Relaxed structures from a DFT study of Fe on Ga's site at the Ga core of the 30° Shockley partial in GaSb (F-43m)

They can include metastable forms and reference structures, such as a clean host or a free molecule. Learned potentials proposed many of the starting structures, and made any amorphous part.

The defect in the perfect supercell (FeGa287Sb288, net moment 3 μB), relaxed in r2SCAN:
576
Lattice="22.5373 -21.2484 0 22.5373 21.2484 0 0 0 17.3492" pbc="T T T"
Ga 25.042 -17.709 -0.001
Sb 25.043 -15.052 -0.001
Ga 20.032 -14.171 -0.001
Ga 27.548 -14.165 0
Sb 20.032 -11.513 -0.001
Sb 27.548 -11.508 -0.001
Ga 15.025 -10.627 -0.001
Ga 22.537 -10.627 0
Ga 30.053 -10.621 0.005
Sb 15.025 -7.969 -0.001
Sb 22.536 -7.969 0
Ga 10.016 -7.084 -0.001
Ga 17.529 -7.082 -0.001
Ga 25.041 -7.086 -0.001
Sb 40.081 -4.485 0.016
Sb 10.018 -4.427 -0.001
Sb 17.529 -4.425 0
Sb 25.042 -4.429 -0.001
Ga 5.007 -3.544 -0.001
Ga 12.521 -3.539 -0.001
Ga 20.032 -3.538 0
Sb 5.01 -0.887 -0.001
Sb 12.522 -0.881 0
Sb 20.033 -0.881 0
Ga 7.513 0.001 -0.001
Ga 15.025 0.007 0
Ga 22.537 0.003 0
Ga 37.557 -0.024 -0.001
Sb 7.516 2.659 0
Sb 15.026 2.665 0.001
Sb 22.537 2.659 0.001
Ga 10.019 3.549 0
Ga 25.041 3.543 0
Ga 17.529 3.556 0.001
Sb 10.025 6.208 0.002
Sb 17.527 6.213 0
Sb 25.041 6.198 0
Ga 12.529 7.101 0.005
Ga 20.032 7.095 0.003
Ga 27.545 7.082 0
Sb 20.027 9.748 -0.001
Sb 27.546 9.738 0
Sb 12.575 9.76 0.022
Ga 22.53 10.625 0.002
Ga 30.049 10.62 -0.001
Ga 15.06 10.771 0.019
Sb 30.051 13.277 -0.001
Ga 17.41 14.081 0.012
Ga 25.035 14.161 -0.001
Ga 20.03 17.691 0
Sb 32.477 -4.398 0.052
Sb 33.847 -7.945 2.134
Ga 36.411 -7.163 2.066
Sb 36.307 -4.484 2.128
Ga 38.8 -3.56 2.149
Ga 33.831 -0.032 2.149
Ga 21.286 -17.711 2.166
Sb 21.286 -15.054 2.167
Sb 28.801 -15.05 2.169
Ga 16.278 -14.172 2.166
Ga 23.79 -14.168 2.168
Sb 16.277 -11.513 2.167
Sb 23.79 -11.511 2.168
Sb 31.311 -11.506 2.168
Ga 11.269 -10.628 2.167
Ga 18.781 -10.626 2.168
Ga 26.295 -10.628 2.169
Ga 33.811 -10.603 2.159
Sb 11.269 -7.97 2.167
Sb 18.781 -7.968 2.168
Sb 26.3 -7.971 2.164
Ga 13.772 -7.083 2.167
Ga 21.285 -7.082 2.169
Ga 28.812 -7.099 2.163
Sb 6.261 -4.429 2.167
Sb 13.774 -4.425 2.168
Sb 21.285 -4.425 2.168
Sb 28.78 -4.441 2.167
Ga 8.764 -3.542 2.168
Ga 16.277 -3.538 2.168
Ga 23.79 -3.541 2.168
Sb 1.252 -0.89 2.166
Sb 8.766 -0.885 2.168
Sb 16.277 -0.88 2.169
Sb 23.789 -0.885 2.168
Sb 31.309 -0.87 2.164
Sb 38.817 -0.901 2.163
Ga 3.755 -0.003 2.167
Ga 11.269 0.004 2.168
Ga 18.78 0.007 2.169
Ga 26.293 0 2.169
Ga 41.318 -0.009 2.164
Sb 33.814 2.633 2.155
Sb 41.319 2.649 2.166
Sb 3.758 2.654 2.167
Sb 11.271 2.661 2.169
Sb 18.78 2.664 2.169
Sb 26.293 2.655 2.168
Ga 6.261 3.542 2.168
Ga 21.285 3.547 2.17
Ga 28.798 3.538 2.167
Ga 36.314 3.53 2.164
Ga 13.774 3.551 2.171
Sb 13.778 6.206 2.172
Sb 21.284 6.201 2.17
Sb 28.798 6.194 2.167
Sb 36.312 6.189 2.165
Ga 8.767 7.087 2.169
Ga 16.279 7.106 2.17
Ga 23.788 7.085 2.17
Ga 31.303 7.077 2.166
Sb 23.789 9.74 2.169
Sb 31.303 9.734 2.167
Sb 16.276 9.758 2.162
Ga 18.781 10.626 2.179
Ga 26.292 10.622 2.169
Sb 18.771 13.278 2.156
Sb 26.293 13.278 2.167
Ga 21.272 14.155 2.166
Ga 28.796 14.162 2.168
Sb 21.288 16.813 2.168
Ga 23.789 17.701 2.168
Ga 31.256 -3.513 2.302
Sb 22.538 -18.597 4.335
Ga 25.041 -17.71 4.336
Sb 17.531 -15.054 4.335
Sb 25.043 -15.053 4.337
Ga 20.035 -14.168 4.336
Ga 27.547 -14.168 4.337
Sb 12.522 -11.514 4.335
Sb 20.034 -11.511 4.336
Sb 27.549 -11.511 4.337
Ga 15.025 -10.627 4.336
Ga 22.538 -10.625 4.337
Ga 30.055 -10.63 4.337
Sb 15.025 -7.969 4.336
Sb 22.54 -7.968 4.335
Sb 30.06 -7.973 4.334
Ga 10.016 -7.085 4.336
Ga 17.528 -7.081 4.336
Ga 25.047 -7.086 4.335
Ga 32.573 -7.112 4.312
Sb 10.018 -4.428 4.336
Sb 17.529 -4.424 4.337
Sb 25.039 -4.43 4.338
Sb 40.059 -4.438 4.325
Ga 35.089 -3.557 4.302
Ga 5.008 -3.544 4.337
Ga 12.52 -3.54 4.336
Ga 20.033 -3.537 4.338
Ga 27.541 -3.543 4.346
Sb 5.009 -0.887 4.336
Sb 12.522 -0.883 4.337
Sb 20.032 -0.879 4.338
Sb 27.547 -0.888 4.335
Sb 35.068 -0.9 4.328
Sb 42.57 -0.893 4.333
Ga 7.512 0.001 4.337
Ga 15.024 0.006 4.338
Ga 22.537 0.003 4.338
Ga 30.05 -0.001 4.344
Ga 37.571 -0.009 4.331
Sb 37.566 2.649 4.334
Sb 7.514 2.657 4.337
Sb 15.026 2.663 4.339
Sb 22.537 2.658 4.339
Sb 30.053 2.654 4.335
Ga 10.018 3.546 4.338
Ga 25.041 3.542 4.338
Ga 32.562 3.526 4.327
Ga 40.069 3.537 4.334
Ga 17.529 3.551 4.339
Sb 10.021 6.202 4.338
Sb 17.528 6.206 4.338
Sb 25.041 6.197 4.338
Sb 32.558 6.186 4.331
Ga 12.523 7.097 4.337
Ga 20.034 7.086 4.342
Ga 27.546 7.08 4.338
Ga 35.06 7.076 4.334
Sb 20.037 9.738 4.342
Sb 27.546 9.736 4.337
Sb 12.526 9.753 4.333
Ga 15.038 10.628 4.341
Ga 22.538 10.623 4.341
Ga 30.05 10.62 4.337
Sb 15.026 13.279 4.325
Sb 22.536 13.279 4.335
Sb 30.05 13.277 4.336
Ga 17.53 14.149 4.333
Ga 25.039 14.161 4.337
Sb 25.043 16.818 4.337
Ga 20.025 17.697 4.331
Ga 22.536 21.243 4.335
Sb 32.584 -4.451 4.375
Ga 21.286 -17.71 6.504
Sb 21.287 -15.053 6.504
Sb 28.8 -15.051 6.506
Ga 16.279 -14.168 6.504
Ga 23.79 -14.167 6.505
Sb 16.278 -11.511 6.504
Sb 23.791 -11.511 6.505
Sb 31.309 -11.508 6.507
Ga 11.27 -10.628 6.504
Ga 18.782 -10.624 6.505
Ga 26.296 -10.627 6.506
Sb 11.269 -7.971 6.504
Sb 18.782 -7.967 6.504
Sb 26.298 -7.97 6.504
Sb 33.815 -7.97 6.5
Ga 13.772 -7.083 6.505
Ga 21.286 -7.082 6.504
Ga 28.805 -7.09 6.505
Ga 36.325 -7.095 6.502
Sb 6.262 -4.429 6.505
Sb 13.773 -4.425 6.505
Sb 21.286 -4.425 6.506
Sb 28.803 -4.433 6.506
Sb 36.317 -4.437 6.488
Ga 38.822 -3.555 6.502
Ga 8.765 -3.542 6.505
Ga 16.276 -3.537 6.506
Ga 23.791 -3.541 6.509
Ga 31.307 -3.548 6.531
Sb 1.252 -0.889 6.503
Sb 8.766 -0.885 6.505
Sb 16.276 -0.88 6.507
Sb 23.791 -0.885 6.506
Sb 31.309 -0.892 6.505
Sb 38.818 -0.896 6.501
Ga 3.756 -0.003 6.504
Ga 11.269 0.004 6.506
Ga 18.779 0.009 6.508
Ga 26.295 -0.001 6.507
Ga 33.815 -0.009 6.498
Ga 41.32 -0.006 6.503
Sb 33.811 2.648 6.499
Sb 3.757 2.654 6.505
Sb 11.27 2.66 6.506
Sb 18.779 2.666 6.511
Sb 26.296 2.655 6.505
Sb 41.321 2.651 6.503
Ga 6.261 3.541 6.506
Ga 21.285 3.545 6.509
Ga 28.8 3.538 6.507
Ga 36.315 3.536 6.502
Ga 13.772 3.552 6.507
Sb 13.773 6.208 6.508
Sb 21.285 6.199 6.51
Sb 28.8 6.194 6.505
Sb 36.313 6.193 6.503
Ga 8.767 7.085 6.507
Ga 16.279 7.089 6.511
Ga 23.789 7.084 6.508
Ga 31.306 7.074 6.502
Sb 16.278 9.741 6.514
Sb 23.791 9.739 6.509
Sb 31.305 9.732 6.503
Ga 11.28 10.623 6.51
Ga 18.782 10.625 6.51
Ga 26.294 10.622 6.507
Sb 18.784 13.281 6.506
Sb 26.293 13.278 6.506
Ga 21.285 14.161 6.506
Ga 28.796 14.162 6.506
Sb 21.282 16.818 6.502
Ga 23.785 17.703 6.503
Sb 22.539 -18.596 8.673
Ga 25.042 -17.709 8.674
Sb 17.531 -15.053 8.672
Sb 25.043 -15.052 8.674
Ga 20.035 -14.167 8.673
Ga 27.547 -14.167 8.675
Sb 12.522 -11.513 8.673
Sb 20.034 -11.51 8.673
Sb 27.549 -11.511 8.674
Ga 15.025 -10.626 8.673
Ga 22.538 -10.625 8.674
Ga 30.054 -10.627 8.676
Sb 15.025 -7.968 8.673
Sb 22.537 -7.968 8.672
Sb 30.059 -7.97 8.672
Ga 10.017 -7.085 8.674
Ga 17.529 -7.081 8.673
Ga 25.041 -7.085 8.671
Ga 32.57 -7.097 8.682
Sb 10.018 -4.427 8.674
Sb 17.528 -4.424 8.674
Sb 25.045 -4.429 8.675
Sb 32.567 -4.437 8.69
Sb 40.065 -4.435 8.677
Ga 35.074 -3.552 8.664
Ga 5.007 -3.544 8.673
Ga 12.521 -3.539 8.674
Ga 20.032 -3.537 8.674
Ga 27.552 -3.545 8.677
Sb 5.009 -0.887 8.673
Sb 12.522 -0.881 8.675
Sb 20.033 -0.881 8.675
Sb 27.549 -0.889 8.674
Sb 35.065 -0.895 8.665
Sb 42.572 -0.892 8.671
Ga 7.513 0 8.674
Ga 15.024 0.009 8.676
Ga 22.538 0.003 8.675
Ga 30.054 -0.008 8.675
Ga 37.569 -0.007 8.669
Sb 7.514 2.657 8.674
Sb 15.024 2.667 8.677
Sb 22.538 2.658 8.676
Sb 30.054 2.65 8.675
Sb 37.566 2.65 8.67
Ga 10.018 3.546 8.675
Ga 25.042 3.542 8.674
Ga 32.559 3.533 8.67
Ga 40.069 3.538 8.671
Ga 17.527 3.557 8.682
Sb 10.02 6.202 8.676
Sb 17.524 6.215 8.688
Sb 25.043 6.197 8.675
Sb 32.557 6.191 8.672
Ga 12.524 7.095 8.679
Ga 20.032 7.089 8.68
Ga 27.547 7.081 8.674
Ga 35.06 7.078 8.672
Sb 12.526 9.749 8.685
Sb 20.032 9.742 8.681
Sb 27.548 9.737 8.675
Ga 15.035 10.631 8.687
Ga 22.535 10.625 8.678
Ga 30.052 10.619 8.673
Sb 15.024 13.283 8.681
Sb 22.533 13.28 8.679
Sb 30.051 13.276 8.673
Ga 17.53 14.153 8.679
Ga 25.037 14.162 8.676
Sb 25.041 16.819 8.672
Ga 20.03 17.699 8.673
Ga 22.537 21.244 8.672
Ga 21.287 -17.71 10.841
Sb 21.286 -15.053 10.841
Sb 28.801 -15.05 10.843
Ga 16.279 -14.169 10.841
Ga 23.79 -14.167 10.842
Sb 16.278 -11.512 10.842
Sb 23.79 -11.511 10.842
Sb 31.311 -11.506 10.843
Ga 11.27 -10.627 10.842
Ga 18.781 -10.625 10.842
Ga 26.295 -10.627 10.842
Sb 11.27 -7.97 10.842
Sb 18.781 -7.968 10.842
Sb 26.292 -7.971 10.839
Sb 33.84 -7.949 10.849
Ga 13.773 -7.083 10.842
Ga 21.284 -7.082 10.841
Ga 28.798 -7.09 10.836
Sb 36.309 -4.463 10.823
Sb 6.262 -4.429 10.841
Sb 13.774 -4.425 10.843
Sb 21.284 -4.425 10.842
Sb 28.804 -4.434 10.846
Ga 38.804 -3.557 10.85
Ga 8.765 -3.541 10.842
Ga 16.277 -3.537 10.843
Ga 23.787 -3.541 10.841
Sb 1.253 -0.889 10.841
Sb 8.766 -0.884 10.843
Sb 16.277 -0.879 10.844
Sb 23.79 -0.885 10.842
Sb 31.31 -0.891 10.845
Sb 38.819 -0.897 10.836
Ga 3.756 -0.002 10.842
Ga 11.269 0.005 10.844
Ga 18.781 0.007 10.844
Ga 26.293 0 10.841
Ga 33.816 -0.012 10.835
Ga 41.32 -0.006 10.84
Sb 33.811 2.647 10.839
Sb 3.758 2.655 10.842
Sb 11.271 2.663 10.845
Sb 18.781 2.664 10.847
Sb 26.294 2.655 10.842
Sb 41.321 2.651 10.84
Ga 6.262 3.542 10.843
Ga 21.286 3.547 10.845
Ga 28.798 3.54 10.841
Ga 36.315 3.534 10.839
Ga 13.774 3.554 10.848
Sb 13.775 6.213 10.85
Sb 21.285 6.202 10.847
Sb 28.799 6.196 10.842
Sb 36.313 6.192 10.841
Ga 8.768 7.088 10.844
Ga 23.789 7.085 10.844
Ga 31.304 7.077 10.841
Sb 23.789 9.74 10.846
Sb 31.304 9.735 10.842
Ga 18.775 10.632 10.849
Ga 26.293 10.623 10.844
Sb 26.293 13.279 10.844
Ga 21.269 14.159 10.849
Ga 28.797 14.162 10.842
Sb 21.287 16.816 10.84
Ga 23.789 17.703 10.841
Ga 33.812 -10.602 10.856
Ga 36.393 -7.137 10.926
Ga 31.311 -3.549 10.859
Ga 16.273 7.118 10.86
Sb 16.263 9.779 10.878
Sb 18.765 13.284 10.86
Sb 22.538 -18.596 13.01
Ga 25.042 -17.709 13.011
Sb 17.53 -15.055 13.01
Sb 25.042 -15.053 13.011
Ga 20.034 -14.169 13.01
Ga 27.546 -14.168 13.012
Sb 12.522 -11.513 13.011
Sb 20.033 -11.511 13.011
Sb 27.546 -11.513 13.012
Ga 15.025 -10.626 13.011
Ga 22.537 -10.626 13.011
Ga 30.05 -10.625 13.006
Sb 15.026 -7.969 13.011
Sb 22.535 -7.969 13.01
Sb 30.044 -7.971 13.005
Ga 10.017 -7.084 13.011
Ga 17.529 -7.082 13.011
Ga 25.04 -7.085 13.008
Sb 32.6 -4.466 13.039
Sb 40.078 -4.466 12.998
Sb 10.018 -4.427 13.011
Sb 17.529 -4.424 13.011
Sb 25.036 -4.429 13.009
Ga 35.139 -3.559 13.036
Ga 5.008 -3.543 13.011
Ga 12.521 -3.539 13.011
Ga 20.033 -3.538 13.012
Ga 27.538 -3.542 13.003
Sb 5.011 -0.886 13.01
Sb 12.522 -0.881 13.012
Sb 20.033 -0.881 13.012
Sb 27.545 -0.887 13.009
Sb 35.064 -0.899 13.004
Sb 42.571 -0.894 13.008
Ga 7.514 0.003 13.012
Ga 15.025 0.008 13.013
Ga 22.537 0.003 13.011
Ga 30.047 0.001 13.004
Ga 37.564 -0.012 12.999
Sb 37.566 2.648 13.008
Sb 7.517 2.66 13.012
Sb 15.026 2.666 13.015
Sb 22.537 2.659 13.013
Sb 30.05 2.656 13.009
Ga 25.041 3.543 13.011
Ga 32.557 3.533 13.006
Ga 40.069 3.535 13.009
Ga 10.02 3.551 13.014
Ga 17.528 3.557 13.015
Sb 10.025 6.211 13.014
Sb 17.527 6.214 13.019
Sb 25.041 6.198 13.013
Sb 32.557 6.191 13.01
Ga 12.527 7.108 13.02
Ga 20.032 7.095 13.015
Ga 27.546 7.081 13.011
Ga 35.06 7.077 13.009
Sb 20.027 9.748 13.019
Sb 27.546 9.737 13.012
Sb 12.556 9.772 13.014
Ga 22.531 10.625 13.013
Ga 30.05 10.62 13.011
Ga 15.037 10.774 13.043
Sb 22.532 13.281 13.015
Sb 30.051 13.277 13.011
Ga 17.423 14.107 13.015
Ga 25.035 14.162 13.012
Sb 25.042 16.819 13.011
Ga 20.032 17.697 13.009
Ga 22.537 21.244 13.011
Ga 32.571 -7.162 13.059
Sb 14.879 13.428 13.26
Sb 34.047 -7.972 15.126
Sb 36.444 -4.693 15.074
Ga 21.284 -17.716 15.179
Sb 21.284 -15.057 15.179
Sb 28.803 -15.046 15.181
Ga 16.278 -14.171 15.179
Ga 23.788 -14.17 15.18
Sb 16.277 -11.513 15.179
Sb 23.787 -11.513 15.18
Sb 31.303 -11.493 15.182
Ga 11.269 -10.628 15.179
Ga 18.781 -10.626 15.18
Ga 26.292 -10.629 15.18
Sb 11.27 -7.97 15.179
Sb 18.781 -7.968 15.18
Sb 26.287 -7.973 15.178
Ga 13.773 -7.083 15.18
Ga 21.285 -7.083 15.18
Ga 28.793 -7.099 15.172
Sb 6.262 -4.428 15.179
Sb 13.774 -4.425 15.18
Sb 21.284 -4.426 15.18
Sb 28.784 -4.441 15.168
Ga 38.89 -3.558 15.193
Ga 8.765 -3.541 15.18
Ga 16.277 -3.538 15.18
Ga 23.789 -3.541 15.18
Ga 31.276 -3.533 15.177
Sb 1.254 -0.889 15.178
Sb 8.767 -0.884 15.18
Sb 16.278 -0.88 15.181
Sb 23.788 -0.885 15.18
Sb 31.308 -0.879 15.169
Sb 38.804 -0.9 15.174
Ga 3.757 -0.001 15.179
Ga 11.27 0.005 15.181
Ga 18.781 0.008 15.181
Ga 26.292 0.001 15.177
Ga 33.818 -0.011 15.17
Ga 41.317 -0.018 15.178
Sb 33.81 2.647 15.175
Sb 41.316 2.644 15.178
Sb 3.76 2.656 15.179
Sb 11.272 2.663 15.181
Sb 18.78 2.665 15.182
Sb 26.293 2.656 15.18
Ga 6.264 3.545 15.181
Ga 21.285 3.548 15.182
Ga 28.798 3.539 15.179
Ga 36.313 3.533 15.177
Ga 13.774 3.555 15.183
Sb 13.779 6.213 15.185
Sb 21.284 6.203 15.183
Sb 28.798 6.195 15.18
Sb 36.312 6.191 15.178
Ga 8.772 7.092 15.183
Ga 16.277 7.121 15.185
Ga 23.787 7.086 15.182
Ga 31.303 7.077 15.178
Sb 23.787 9.741 15.182
Sb 31.303 9.734 15.179
Sb 16.258 9.776 15.194
Ga 11.291 10.577 15.206
Ga 18.764 10.644 15.184
Ga 26.291 10.623 15.181
Sb 18.753 13.296 15.185
Sb 26.292 13.279 15.18
Ga 21.259 14.154 15.181
Ga 28.796 14.163 15.18
Sb 21.285 16.813 15.178
Ga 23.786 17.702 15.179
Fe 34.021 -5.419 15.496
Sb 14.879 13.394 17.075
Sb 22.538 -18.597 17.347
Sb 17.528 -15.06 17.347
Sb 12.522 -11.514 17.347
Sb 30.065 -7.962 17.333
Ga 32.593 -7.138 17.273
Ga 35.113 -3.621 17.26
Ga 27.546 -3.54 17.339
Sb 27.543 -0.886 17.346
Sb 35.063 -0.945 17.318
Sb 42.57 -0.898 17.347
Ga 30.046 -0.006 17.338
Sb 37.56 2.639 17.344
Sb 30.052 2.651 17.347
Ga 32.557 3.532 17.345
Ga 40.065 3.529 17.346
Sb 32.556 6.19 17.347
Ga 35.059 7.076 17.347
Sb 22.532 13.28 17.346
Sb 25.042 16.819 17.347
Ga 22.536 21.242 17.346
